{"formula": "hexagonal pentatitanium trisilicide (Ti5Si3)", "sg": "P6_3/mcm, #193", "xc": "GGA-PBEsol", "total magnetic moment per atom [μB per atom]": 0.00}
{"formula": "Ca2Hf7O16", "sg": "R-3", "xc": "a fit to the RPA's screening (on r2SCAN's bands)", "screening parameter [Å⁻¹]": 1.46}